Computed values

θ-Ni₂Si [P6₃/mmc], (10-12) surface plane, spin polarization neglected by GGA-PBEsol -> work function 5.02 eV [observed: Ni2Si (Pnma): work function = 4.9 eV]
VFe6Ge [R-3m], (0001) surface by r²SCAN -> work function 4.72 eV
Ho₂RuZn₃ [R-3m], (10-11) surface plane by r²SCAN -> work function 3.00 eV
MnAu₂ [I4/mmm], (2 1 1) surface plane by r²SCAN -> work function 4.31 eV
Sc₃CuGa₂ [P-3m1], (01-14) surface plane by r²SCAN -> work function 3.93 eV
ScCo [Pm-3m], (211) surface by r²SCAN -> work function 3.37 eV
orthorhombic Ag₃Sn, (1 0 0) surface plane by r²SCAN -> work function 4.52 eV
TlCu₄S₃ [P4/mmm], (0 0 1) surface plane by r²SCAN -> work function 3.62 eV
BaCd [Cmcm], (111) surface by r2SCAN+rVV10 -> work function 2.64 eV
Y2FeSi2 [C2/m], (20-1) surface by r²SCAN -> work function 2.61 eV
B33 ZrPt, (0 1 0) surface plane by r2SCAN+rVV10 -> work function 3.86 eV
L21 Ru₂FeSi, (3 3 1) surface plane by GGA-PBEsol -> work function 4.85 eV
SmAuGa [Pnma], (100) surface by r²SCAN -> work function 2.54 eV
Fe₃GaSi₂ [P6/mmm], (10-10) surface plane by r²SCAN -> work function 4.44 eV
AgPb₄ [Ccce], (0 1 0) surface plane by r²SCAN -> work function 3.73 eV
Y₂CoAl₈ [P4/mmm], (1 1 2) surface plane, spin polarization neglected by r²SCAN -> work function 4.01 eV
Sm₂TlTe [Fm-3m], (3 3 1) surface plane by r²SCAN -> work function 3.54 eV
Co₃InSn₂ [P6/mmm], (30-31) surface plane by r2SCAN+rVV10 -> work function 4.53 eV
Li₂Pt₂Sn [P-1], (1 0 1) surface plane by r2SCAN+rVV10 -> work function 3.79 eV
YCuSi2 [Cmcm], (131) surface by r²SCAN -> work function 3.95 eV
Sc₅SiSe₅ [C2/m], (0 1 0) surface plane by r²SCAN -> work function 3.88 eV
Sc₃Rh₄Hg [R-3m], (11-20) surface plane by r²SCAN -> work function 4.16 eV
MgPd3Sn [Cmcm], (110) surface by r²SCAN -> work function 4.39 eV
Sc3CuGe3 [C2/m], (10-1) surface by r²SCAN -> work function 3.50 eV
Sc₂IrGa [P4/mmm], (1 0 2) surface plane by r²SCAN -> work function 3.78 eV
NbRhSb [Pnma], (2 1 0) surface plane by r²SCAN -> work function 4.51 eV
In₄Sb₃Se [I4/mmm], (0 0 1) surface plane, alternative termination by r2SCAN+rVV10 -> work function 4.35 eV
Hf₂ZnC [Cmcm], (0 4 1) surface plane by r²SCAN -> work function 4.03 eV
BaPt2 [Fd-3m], (111) surface by r²SCAN -> work function 2.42 eV
AuPb2Sn [I-42m], (100) surface by r2SCAN+rVV10 -> work function 3.87 eV
Cu₃Se₂S [Cmcm], (0 1 0) surface plane by r²SCAN -> work function 5.10 eV
CaIrSn₂ [Cmcm], (0 1 0) surface plane by r²SCAN -> work function 3.02 eV